compound; symmetry; system; experiment; method; remark; E_form [eV/atom]
Ra2SH2; I4/mmm; -; -; r2SCAN meta-GGA; -; -1.17
Ir4AgCu; Amm2; -; -; r2SCAN meta-GGA; -; 0.34
SnZnSSe; P2/m; -; -; AM05; doubtful: it includes the strain energy of another functional's geometry; -0.36
YTaGe; I4/mmm; -; -; r2SCAN meta-GGA; -; -0.66
Ca8Rh; Fm-3m; -; -; PET-OMat-S (machine-learned potential); -; -0.13
Na2CaMnP2O8; P-3m1; -; -; HSE06 hybrid DFT; -; -2.55
Mg2Sc2Ti; I4/mmm; -; -; HSE06 hybrid DFT; doubtful: it includes the strain energy of another functional's geometry; -0.01
Cu2CrGeSe4; I-42m; -; -; r2SCAN meta-GGA; -; -0.35
VBr3; C2/m; -; VBr3 (R-3): formation enthalpy = -433.5 kJ/mol (298 K); r²SCAN+D3(BJ); -; -1.35
V3HfSSe7; Cm; -; -; MACE-MPA-0 (machine-learned potential); doubtful: it includes the strain energy of another functional's geometry; -0.86
Ag3BiSe4; I-42m; -; -; WC; doubtful: it includes the strain energy of another functional's geometry; 0.07
DyIBr; P21/m; -; -; rVV10; -; -1.97
Ni2AuAgSn4; P2/m; -; -; HSE06 hybrid DFT; -; -0.17
CaNaAuGeS4; C2; -; -; DFT (PBEsol); -; -0.89
Sr4SbNBr2; P21/m; -; -; PET-OMat-S (machine-learned potential); -; -1.38
ZrPtGe2; P4/nmm; -; -; r2SCAN meta-GGA; -; -0.66
SrCa3Pt2Pd; R-3m; R-3m order with 25% unlike pairs; -; r²SCAN+SOC; doubtful: it includes the strain energy of another functional's geometry; -0.75
Pb4ZnS5; I4; -; -; HSE06 hybrid DFT; -; -0.54
SnSiO4; P4122; -; -; WC; doubtful: it includes the strain energy of another functional's geometry; -1.95
BaAu2Si; P63/mmc; -; -; DFT (PBEsol); -; -0.47
ScWN3; Pmc21; -; -; PET-MAD-S 1.6 (machine-learned potential); -; -1.09
cubic InN; -; -; InN (P63mc): formation enthalpy = -0.104 eV/atom (298 K); MACE-MPA-0 (machine-learned potential); -; 0.05
ordered Mg0.25Hg0.75Se0.75Te0.25; Pmm2; -; -; HSE06 hybrid DFT; doubtful: it includes the strain energy of another functional's geometry; -0.33
GdAg2Zn; C2/c; -; -; HSE06 hybrid DFT; doubtful: it includes the strain energy of another functional's geometry; -0.22
KLaTi2O6; Amm2; -; -; BLYP; doubtful: it includes the strain energy of another functional's geometry; -3.21
SrAl2SnO6; R32; -; -; DFT (PBEsol); -; -2.51
Rb3VTe4; I-43m; -; -; DFT-LDA; -; -0.68
PbAs4Se7; P-3m1; -; -; r²SCAN+rVV10; -; -0.17
Pd4Al3Ga3; Pm; Pm order with 50% unlike pairs; -; PET-OMAD-S (machine-learned potential); -; -0.67
SbS2; Pa-3; -; -; PET-OMAD-S (machine-learned potential); doubtful: it includes the strain energy of another functional's geometry; -0.02
Mg5ZnSTe5; P3m1; -; -; r²SCAN+SOC; -; -1.03
Zr4WC4; I4/m; -; -; vdW-DF-C09; -; -0.80